First-principles data

- S-doped Σ9 (114)[1-10] symmetric tilt grain boundary of fcc Rh, Γ = 1/1.23 atoms/nm²: RPBE (remark: the same calculation in r2SCAN missed its lab check) segregation energy from a substitutional site in bulk Rh (negative if bound) (most stable site) -0.87 eV
- F segregant at the Ti-terminated Rh(111)/TiN(111) coincidence interface, one solute atom per 1.00 nm², with TiN strained -0.4% and -0.4% to fit a 16:13 surface-cell match at 13.9° rotation: r2SCAN meta-GGA (remark: not checked against measurements; an idealized interface, with no sites tried inside the TiN) segregation energy from a substitutional site in bulk Rh (negative if bound) (most stable site) -2.27 eV
- nickel at the coincidence-lattice interface of rhodium (111) with the oxygen-terminated (0001) face of α-quartz SiO2, one solute atom per 0.81 nm², with SiO2 strained -1.5% and -1.5% to fit a 13:4 surface-cell match at 13.9° rotation: DFT (PBEsol) (remark: not checked against measurements; an idealized interface, with no sites tried inside the SiO2) segregation energy from a substitutional site in bulk Rh (negative if bound) (most stable site) -0.16 eV
- F solute at the Rh(111)∥bcc-Ta(110) CSL interface, most strongly binding interstitial site, one solute atom every 0.75 nm², supercell of 6:5 surface cells, 19.5° in-plane rotation, -0.4% and -2.4% strain on the Ta side: r2SCAN meta-GGA (remark: not checked against measurements; an idealized interface, with no sites tried inside the Ta) segregation energy from a substitutional site in bulk Rh (negative if bound) -2.45 eV
- Ni at the Rh/β-Si3N4 coincidence phase boundary, (111) plane of Rh against (0001) plane of β-Si3N4, one solute atom per 1.56 nm², with Si3N4 strained 2% and 2% to fit a 25:3 surface-cell match at 30° rotation: DFT (PBEsol) (remark: not checked against measurements; an idealized interface, with no sites tried inside the Si3N4) segregation energy from a substitutional site in bulk Rh (negative if bound) (most stable site) -0.38 eV
- interfacial Cl in the Rh(111)/two-layer graphene coincidence supercell, solute density one per 0.81 nm², 13:16 coincidence cell, 13.9° rotation, graphene strained by -1.6% and -1.6%: r2SCAN+rVV10 (remark: not checked against measurements; an idealized interface, with no sites tried inside the graphene) segregation energy from a substitutional site in bulk Rh (negative if bound) (most stable site) -2.95 eV
- F at the Rh(111)/N-terminated wurtzite AlN(000-1) coincidence interface, one solute atom per 0.75 nm², with AlN strained -0.1% and -0.1% to fit a 4:3 surface-cell match at 30° rotation: DFT (PBEsol) (remark: not checked against measurements; an idealized interface, with no sites tried inside the AlN) segregation energy from a substitutional site in bulk Rh (negative if bound) (most stable site) -1.75 eV
- fluorine at the coincidence-lattice interface of rhodium (111) with the tantalum-terminated (0001) face of WC-type TaN, one solute atom per 1.00 nm², with TaN strained 1.5% and 1.5% to fit a 16:13 surface-cell match at 13.9° rotation: DFT (PBEsol) (remark: not checked against measurements; an idealized interface, with no sites tried inside the TaN) segregation energy from a substitutional site in bulk Rh (negative if bound) (most stable site) -2.90 eV
- P at the Rh(111)/3C-SiC(111) coincidence interface with Si-terminated SiC, one solute atom per 0.75 nm², with SiC strained 0.7% and 0.7% to fit a 4:3 surface-cell match at 30° rotation: r2SCAN meta-GGA (remark: not checked against measurements; an idealized interface, with no sites tried inside the SiC) segregation energy from a substitutional site in bulk Rh (negative if bound) (most stable site) -0.68 eV
- Cl at the coincidence interface of Rh(111) with Ti(0001), one solute atom per 1.00 nm², matched at 16:13 surface cells, rotated by 13.9°, Ti strained by 1.6% and 1.6%: DFT (PBEsol) (remark: not checked against measurements; an idealized interface, with no sites tried inside the Ti; a lower, rearranged form isn't counted) segregation energy from a substitutional site in bulk Rh (negative if bound) (most stable site) -0.93 eV